Simulation summary

Calculations on an O atom (bonded to 1 Al at 1.75 Å and 2 Hf at 2.10 to 2.13 Å; at the interface) in a stack of layer of (100)-oriented o-HfO2 with an amorphous Al2O3 underlayer with r2SCAN ΔSCF on HSE06 geometries (remark: atoms' shifts narrowly missed their lab check; one small model of the interface) yield an O 1s core-level shift relative to the mean binding energy inside orthorhombic HfO2 of -0.06 eV.
Calculations on the O atom (of those within 4 Å) whose 1s level changes most at an O vacancy (charge 0) in amorphous indium-gallium oxide (1:5 In:Ga) with HSE06 ΔSCF on r2SCAN geometries (remark: not checked against measurements; a learned potential made the glass; some sites include a lasting rearrangement of the glass) yield an O 1s XPS binding-energy shift from the element's mean in the defect-free film (8-site average) of 0.09 eV, a lowest O 1s core-level shift among 8 sites, relative to the mean O 1s binding energy of the defect-free film of -0.65 eV, a highest O 1s core-level shift among 8 sites, relative to the mean O 1s binding energy of the defect-free film of 0.67 eV, a 1σ spread of the O 1s core-level binding-energy shift over 8 sites of 0.50 eV, a site-averaged O 1s CLS in 3-fold gallium coordination (4 sites, site BE minus mean O BE in the defect-free film) of 0.37 eV and an O 1s core-level binding energy shift relative to the O average in the defect-free film, averaged over the 3 sites bonded to 1 In and 2 Ga of -0.05 eV.
Calculations on Se incorporated on the O sublattice in IGZO (space group P2/m) (Ga and Zn ordered in rows, charge +4, on the O site with 1 Ga at 1.94 Å and 3 In at 2.21 to 2.23 Å, atom: O with 1 Se at 1.78 Å, 1 Zn at 2.11 Å and 2 In at 2.32 to 2.40 Å, 1.8 Å from the defect) with HSE06 ΔSCF on r2SCAN geometries (remark: such values missed their lab check) yield an O 1s BE shift referenced to the same crystallographic site in the pristine host of 2.93 eV and an O 1s BE shift referenced to the mean over O sites in the pristine host of 2.70 eV.
With r2SCAN ΔSCF on r2SCAN+rVV10 geometries, we obtain for an O atom (in H2O2; bonded to H and O; donating an H bond to O) of reacted O3 (split into H2O2 (with H2 from the slab, on Ru) and O (on Ru)) on Ru(0001) slab with H adatoms in threefold fcc sites at full monolayer coverage (coverage 0.99 × 10¹⁴ cm⁻²) (remark: not checked against measurements; other products may be lower) a core-level O 1s binding-energy shift (relative to O bonded to 2 O in gaseous O3, after adding the adsorbate-free surface's work function) of -10.54 eV, an initial-state part of the O 1s shift (relative to O bonded to 2 O in gaseous O3, after adding the adsorbate-free surface's work function) of -6.44 eV and a final-state (screening) part of the O 1s shift (relative to O bonded to 2 O in gaseous O3, after adding the adsorbate-free surface's work function) of -4.10 eV.
Calculations on an O atom (of a hydroxyl; neighbours In at 2.16 Å (which has 6 O), In at 2.31 Å (6 O); H at 0.969 Å; 0.97 Å from the defect) at interstitial H (charge +1; as a hydroxyl; nearest metals In at 2.6 Å, In at 2.7 Å, Zn at 2.7 Å, Zn at 2.8 Å and Zn at 3.0 Å) in amorphous In-Ga-Zn oxide (In:Ga:Zn = 2:1:2) with LAK ΔSCF on r2SCAN geometries (remark: a learned potential made the glass; without the cell's charged background, about 0.2 eV higher per unit of positive charge) yield an oxygen 1s core-level binding energy minus its mean value in the film without defects of 1.45 eV.
Calculations on an O atom (bonded to Mo; accepting an H bond from N; one of 2 alike) of intact adsorbed MoO2Cl2 on AlN(0001) surface with 3/4 of the topmost Al atoms terminated by NH2 and the remaining 1/4 by NH3 (coverage 1.00 × 10¹⁴ cm⁻²) with r2SCAN ΔSCF on r2SCAN+rVV10 geometries (remark: not checked against measurements; the slab has an unscreened polarization field; less sure, as electrons probably drifted into a level that the hole pulls down) yield a chemical shift ΔE_b of the oxygen 1s binding energy relative to oxygen bonded to molybdenum in MoO2Cl2 vapour of -3.15 eV and a core-hole screening part of the O 1s CLS relative to O bonded to Mo in an isolated MoO2Cl2 molecule of -1.53 eV.
Calculations on an O atom (neighbours Zn at 1.90 Å (which has 4 O), Zn at 1.91 Å (4 O), Zn at 1.97 Å (4 O); 3.0 Å from the defect) at an O vacancy holding one H (charge -1; as H on metal; the missing O was bonded to 2 Ga and 1 Zn; nearest metals Ga at 1.6 Å, Zn at 2.0 Å, In at 3.0 Å, Zn at 3.2 Å and Zn at 3.4 Å) in a-In–Ga–Zn–O with cation ratio In:Ga:Zn = 1:1:2 with LAK ΔSCF on r2SCAN geometries (remark: not checked against measurements; a learned potential made the glass; it may ionize in a larger cell; metals trap two of the electrons, and in HSE06 such forms are almost never as stable as charge +1; includes a lasting rearrangement of the glass; without the cell's charged background, about 0.2 eV higher per unit of positive charge) yield an oxygen 1s core-level binding energy minus its mean value in the film without defects of -0.84 eV.
Calculations on an O atom (neighbours Ga at 1.85 Å (which has 4 O), Zn at 1.90 Å (4 O), Zn at 1.97 Å (4 O)) in amorphous In-Ga-Zn oxide (In:Ga:Zn = 1:1:4) (defect-free, quenched sample 2) with HSE06 ΔSCF on r2SCAN geometries (remark: not checked against measurements; a learned potential made the glass) yield an oxygen 1s core-level binding energy minus its mean value in the film without defects of 0.33 eV.
Calculations on an O atom (neighbours Ga at 1.81 Å (which has 4 O), Ga at 1.82 Å (4 O); 3.42 Å from the defect) at an O vacancy holding one H (charge -1; as H on metal; the missing O was bonded to 1 In, 1 Ga and 1 Zn; nearest metals Zn at 1.5 Å, Ga at 1.6 Å, In at 2.4 Å, Ga at 3.1 Å and Zn at 3.3 Å) in amorphous In-Ga-Zn oxide (In:Ga:Zn = 1:3:2) with HSE06 ΔSCF on r2SCAN geometries (remark: not checked against measurements; a learned potential made the glass; the structure isn't a minimum in HSE06; metals trap two of the electrons, and in HSE06 such forms are almost never as stable as charge +1; without the cell's charged background, about 0.2 eV higher per unit of positive charge) yield an oxygen 1s core-level binding energy minus its mean value in the film without defects of -0.68 eV.
With r2SCAN ΔSCF, we obtain for Nb incorporated on the In sublattice in bixbyite indium oxide (space group Ia-3) (charge +2, on the In site with 6 O at 2.13 to 2.23 Å, atom: O with 1 Nb at 1.96 Å and 3 In at 2.27 to 2.37 Å, 2.0 Å from the defect) (remark: such values missed their lab check) an O 1s BE shift vs. pristine crystal of 1.21 eV, an initial-state O 1s binding-energy shift with respect to the pristine crystal of 1.30 eV and a final-state term of the O 1s CLS (referenced to the defect-free bulk) of -0.09 eV.
Calculations on an O atom (bonded to S, and to Rh of the surface) of intact adsorbed SO2 on bare Rh(111) (coverage 1.01 per nm²) with RPBE ΔSCF on r2SCAN+rVV10 geometries (remark: not checked against measurements) yield an O 1s core-electron binding energy shift (ΔCEBE) relative to O bound to S in an isolated SO2 molecule once the adsorbate-free substrate's work function is added of -4.59 eV.
Calculations on an O atom (neighbours Ga at 1.83 Å (which has 4 O), In at 2.09 Å (5 O), In at 2.15 Å (5 O); 3.02 Å from the defect) at an O vacancy (charge 0; the missing O was bonded to 3 In and 1 Ga; nearest metals Ga at 1.5 Å, In at 1.8 Å, In at 2.4 Å, In at 3.3 Å and Ga at 3.3 Å) in amorphous indium-gallium oxide (3:1 In:Ga) with HSE06 ΔSCF on r2SCAN geometries (remark: not checked against measurements; a learned potential made the glass) yield an oxygen 1s core-level binding energy minus its mean value in the film without defects of -0.26 eV.
With HSE06 ΔSCF, we obtain for an O atom (bonded to 4 Hf at 2.13 to 2.28 Å; 4.8 Å into the amorphous HfO2 from the interface) in a stack of a-HfO2 on a-In2O3 (remark: atoms' shifts narrowly missed their lab check; one small model of the interface; includes this model's interface dipole) an O 1s core-electron binding energy shift (ΔCEBE), with the a-In2O3 interior average set to zero of -0.05 eV.
With HSE06 ΔSCF, we obtain for an O atom (bonded to 1 Si at 1.59 Å and 1 Al at 1.71 Å with an angle of 119°; 2.7 Å from the defect's centre; 0.4 Å into the amorphous SiO2 from the interface) at an O vacancy (charge +2; 1.2 Å into the amorphous Al2O3 from the interface) in a stack of a-Al2O3 on a-SiO2 (remark: atoms' shifts narrowly missed their lab check; one small model of the interface; includes a wider rearrangement of the stack) an O 1s BE shift vs. the same atom without the defect of 0.43 eV.
Calculations on an O atom (of a hydroxyl; neighbours In at 2.08 Å (which has 6 O), In at 2.20 Å (5 O); H at 0.971 Å; 0.97 Å from the defect) at interstitial H (charge +1; as a hydroxyl; nearest metals Ga at 2.4 Å, Zn at 2.5 Å, In at 2.5 Å, Zn at 2.7 Å and In at 2.7 Å) in a-In–Ga–Zn–O with cation ratio In:Ga:Zn = 4:2:3 with r2SCAN ΔSCF (remark: a learned potential made the glass; without the cell's charged background, about 0.2 eV higher per unit of positive charge) yield an oxygen 1s core-level binding energy minus its mean value in the film without defects of 1.48 eV.
Calculations on an O atom (bonded to H and C, and to Hf of the surface; donating an H bond to O) of intact adsorbed CF3COOH on hydroxylated monoclinic HfO2(-111) surface (2.3 terminal OH/nm², 2.3 bridging OH/nm²) (coverage 0.76 × 10¹⁴ cm⁻²) with r2SCAN ΔSCF on r2SCAN+rVV10 geometries (remark: not checked against measurements; at best metastable, as a reacted form is lower; a bond of the surface opens) yield a binding-energy shift ΔE_b of the O 1s photoemission peak, taking O attached to both H and C in gas-phase CF3COOH as zero of -3.73 eV, an initial-state part of the O 1s shift (relative to O bonded to H and C in gaseous CF3COOH) of -1.56 eV and a final-state (screening) part of the O 1s shift (relative to O bonded to H and C in gaseous CF3COOH) of -2.17 eV.
Calculations on an O atom (in C6H20HfLaN3O2; bonded to Hf and La) of the adsorbed product of the step La-O-H* + Hf(NMe2)4 → La-O-Hf(NMe2)3* + HNMe2 (earlier: LaCp3 binds at O-H and loses Cp as CpH, then H2O replaces the grafted group's Cp with OH, releasing CpH (twice)) on (101)-oriented α-cristobalite SiO2 with a single-silanol surface concentration of 4.9 × 10¹⁴ cm⁻² (coverage 0.61 × 10¹⁴ cm⁻²) with HSE06 ΔSCF on r2SCAN+rVV10 geometries (remark: not checked against measurements; the product may have lower forms) yield a ΔBE(O 1s) vs. gas-phase H2O (reference O bonded to 2 H) of -5.10 eV.
Calculations on Sn incorporated on the Zr sublattice in monoclinic zirconia (space group P2_1/c) (charge 0, atom: O with 1 Sn at 2.10 Å and 3 Zr at 2.20 to 2.33 Å, 2.1 Å from the defect) with HSE06 ΔSCF on r2SCAN geometries (remark: such values missed their lab check) yield an O 1s BE shift referenced to the same crystallographic site in the pristine host of 0.11 eV and an O 1s BE shift referenced to the mean over O sites in the pristine host of 0.36 eV.
Calculations on an O atom (bonded to 3 Hf at 2.04 to 2.10 Å; 5.9 Å into the amorphous HfO2 from the interface) in a stack of amorphous La2O3 on amorphous HfO2 with HSE06 ΔSCF (remark: atoms' shifts narrowly missed their lab check; one small model of the interface; includes this model's interface dipole) yield an O 1s core-electron binding energy shift (ΔCEBE), with the a-La2O3 interior average set to zero of 1.46 eV.
Calculations on an O atom (of a hydroxyl; neighbours Ga at 1.89 Å (which has 5 O), Ga at 1.90 Å (5 O); H at 1.004 Å; 1.0 Å from the defect) at interstitial H (charge +1; as a hydroxyl; nearest metals Zn at 2.4 Å, Ga at 2.6 Å, Ga at 2.6 Å, Zn at 2.8 Å and Zn at 2.8 Å) in amorphous gallium-zinc oxide (5:1 Ga:Zn) with r2SCAN ΔSCF (remark: a learned potential made the glass; without the cell's charged background, about 0.2 eV higher per unit of positive charge) yield an oxygen 1s core-level binding energy minus its mean value in the film without defects of 0.77 eV.
Calculations on an O atom (bonded to 2 Si at 1.61 Å with an angle of 144°; 4.6 Å from the defect's centre; 4.7 Å into the amorphous SiO2 from the interface) at an O vacancy (charge 0; 4.0 Å into the amorphous SiO2 from the interface) in a stack of SiO2/4H-SiC(11-20) with HSE06 ΔSCF (remark: atoms' shifts narrowly missed their lab check; one small model of the interface) yield an O 1s BE shift vs. the same atom without the defect of -0.03 eV.
With r2SCAN ΔSCF, we obtain for an O atom (of a hydroxyl; neighbours Ga at 1.85 Å (which has 5 O), Ga at 2.04 Å (5 O); H at 0.982 Å; 0.98 Å from the defect) at interstitial H (charge +1; as a hydroxyl; nearest metals Zn at 2.4 Å, Ga at 2.4 Å, Ga at 2.5 Å, Ga at 2.5 Å and Zn at 2.6 Å) in a-In–Ga–Zn–O with cation ratio In:Ga:Zn = 1:3:6 (remark: a learned potential made the glass; includes a lasting rearrangement of the glass; without the cell's charged background, about 0.2 eV higher per unit of positive charge) an oxygen 1s core-level binding energy minus its mean value in the film without defects of 1.10 eV.
Calculations on an O atom (bonded to 3 Al at 1.81 to 1.83 Å; 2.4 Å from the defect's centre; 3.9 Å into the amorphous Al2O3 from the interface) at an O vacancy (charge 0; 5.2 Å into the amorphous Al2O3 from the interface) in a stack of a-ZrO2 on a-Al2O3 with HSE06 ΔSCF (remark: atoms' shifts narrowly missed their lab check; one small model of the interface) yield an O 1s BE shift vs. the same atom without the defect of 0.23 eV.
With HSE06 ΔSCF on r2SCAN geometries, we obtain for an O atom (neighbours Zn at 1.94 Å (which has 4 O), In at 2.07 Å (5 O), In at 2.19 Å (6 O), Ga at 2.32 Å (5 O)) in a-In–Ga–Zn–O with cation ratio In:Ga:Zn = 2:1:1 (quenched sample no. 1, free of defects) (remark: not checked against measurements; a learned potential made the glass) an oxygen 1s core-level binding energy minus its mean value in the film without defects of -0.36 eV.
With r2SCAN ΔSCF on HSE06 geometries, we obtain for an O atom (bonded to 1 Si at 1.53 Å; 0.0 Å from the defect's centre; 3.6 Å into the amorphous SiO2 from the interface) at an O dangling bond (backed by one Si) (charge -1; 3.6 Å into the amorphous SiO2 from the interface) in a stack of SiO2 on Si(110) (model 2) (remark: atoms' shifts narrowly missed their lab check; one small model of the interface) an O 1s CLS vs. mean BE inside defect-free a-SiO2 of -4.91 eV.
With r2SCAN ΔSCF, we obtain for the Ag-H pair (Ag(Zn)–H(i)) in zinc oxide (charge 0, atom: O with 3 Zn at 1.92 to 1.95 Å and 1 Ag at 2.20 Å, 2.2 Å from the defect) (remark: such values missed their lab check) an O 1s BE shift vs. pristine crystal of -0.53 eV, an initial-state O 1s binding-energy shift with respect to the pristine crystal of -0.36 eV and a final-state term of the O 1s CLS (referenced to the defect-free bulk) of -0.17 eV.
With LAK ΔSCF on r2SCAN geometries, we obtain for an O atom (neighbours Ga at 1.89 Å (which has 4 O), Ga at 2.02 Å (5 O), In at 2.19 Å (7 O), In at 2.23 Å (6 O)) in amorphous indium-gallium oxide (2:1 In:Ga) (quenched sample no. 2, free of defects) (remark: not checked against measurements; a learned potential made the glass) an oxygen 1s core-level binding energy minus its mean value in the film without defects of 0.75 eV.
With HSE06 ΔSCF, we obtain for an O atom (bonded to 2 Si at 1.59 to 1.67 Å with an angle of 139°; 3.5 Å from the defect's centre; 0.8 Å into the amorphous SiO2 from the Si/SiO2 interface at the channel's lower face) at a Si dangling bond (backed by three Si) (charge -1; 0.4 Å into the Si from the Si/SiO2 interface at the channel's lower face) in a stack of film of HfO2 on SiO2-covered Si(001) (remark: atoms' shifts narrowly missed their lab check; one small model of the interface) an O 1s BE shift vs. the same atom without the defect of -0.50 eV.
With r2SCAN ΔSCF, we obtain for an O atom (neighbours Zn at 2.02 Å (which has 4 O), In at 2.08 Å (5 O), In at 2.12 Å (5 O), In at 2.32 Å (6 O); 2.94 Å from the defect) at an O vacancy holding one H (charge +1; as H on metal; the missing O was bonded to 4 In; nearest metals In at 2.1 Å, In at 2.2 Å, In at 2.8 Å, Zn at 3.2 Å and In at 3.2 Å) in amorphous indium-zinc oxide (1:1 In:Zn) (remark: not checked against measurements; a learned potential made the glass; includes a lasting rearrangement of the glass; without the cell's charged background, about 0.2 eV higher per unit of positive charge) an oxygen 1s core-level binding energy minus its mean value in the film without defects of 0.19 eV.
Calculations on the O atom (of those within 4 Å) whose 1s level changes most at an O vacancy holding one H (charge -1; with two electrons trapped on metals) in amorphous indium-zinc oxide (1:2 In:Zn) with HSE06 ΔSCF on r2SCAN geometries (remark: not checked against measurements; a learned potential made the glass; without the cell's charged background, about 0.2 eV higher per unit of positive charge; most sites may ionize in a larger cell; most sites are probably less stable than at charge +1) yield an O 1s XPS binding-energy shift from the element's mean in the defect-free film (4-site average) of -0.10 eV, a lowest O 1s core-level shift among 4 sites, relative to the mean O 1s binding energy of the defect-free film of -1.13 eV and a highest O 1s core-level shift among 4 sites, relative to the mean O 1s binding energy of the defect-free film of 0.37 eV.
Calculations on an O atom (bonded to 3 Al at 1.81 to 1.94 Å; 2.1 Å from the defect's centre; 4.7 Å into the amorphous Al2O3 from the interface at the Ga face (0001) of GaN) at an O vacancy (charge 0; 4.8 Å into the amorphous Al2O3 from the interface at the Ga face (0001) of GaN) in a stack of Al2O3-on-GaN heterostructure with (0001) substrate orientation with PBEsol ΔSCF on HSE06 geometries (remark: atoms' shifts narrowly missed their lab check; one small model of the interface; the glass has partly ordered) yield an O 1s CLS vs. mean BE inside defect-free a-Al2O3 of 0.01 eV, an initial-state O 1s CLS vs. the mean line of the defect-free a-Al2O3 interior of 0.47 eV and a final-state shift ΔE_FS(O 1s) vs. the mean line inside a-Al2O3 without the defect of -0.46 eV.
With HSE06 ΔSCF on r2SCAN geometries, we obtain for an O atom (neighbours Ga at 1.78 Å (which has 4 O), Ga at 1.82 Å (3 O); 3.84 Å from the defect) at an O vacancy holding one H (charge -1; as H on metal; the missing O was bonded to 2 Ga and 2 Zn; nearest metals Zn at 1.9 Å, Ga at 2.1 Å, Ga at 2.1 Å, Zn at 2.2 Å and Zn at 3.2 Å) in amorphous Ga-Zn oxide (Ga:Zn = 1:1) (remark: not checked against measurements; a learned potential made the glass; metals trap two of the electrons, and in HSE06 such forms are almost never as stable as charge +1; without the cell's charged background, about 0.2 eV higher per unit of positive charge) an oxygen 1s core-level binding energy minus its mean value in the film without defects of -1.26 eV.